Formula & Symmetry & System & Functional & Result \\
\hline
Cu$_{4}$Ir & #71 & - & DFT-PBEsol & density 12.30 g/cc; average nearest-neighbor distance 2.497 Å; lattice constant a 2.533 Å; b-axis length 3.685 Å; unit-cell edge length c 12.91 Å; mean bond length between the Cu site and its 12 nearest neighbours 2.567 Å \\
Ga$_{2}$Cu$_{2}$Sr & #129 & - & hybrid DFT (HSE06) & formation enthalpy -0.28 eV/atom \\
Mg$_{4}$La$_{3}$Sr & #123 & - & PET-OMat-S (machine-learned potential) & Hill-averaged shear modulus G$_{H}$ 14.75 GPa; Young's modulus E in the Hill approximation 37.84 GPa; elastic constant C$_{11}$ 60.42 GPa; elastic constant C$_{12}$ 1.79 GPa; elastic constant C$_{13}$ 25.19 GPa; elastic constant C$_{33}$ 35.96 GPa \\
AuUCsTe$_{3}$ & #63 & under biaxial strain of +1.2% in the (010) plane & v2-sregTM & density of states within about 0.4 eV of the Fermi energy 0.442 states/eV per atom; electron spin polarization in an energy window around E$_{F}$ 95.50 %; largest local spin magnetic moment μ$_{spin}$ 2.186 μ_B \\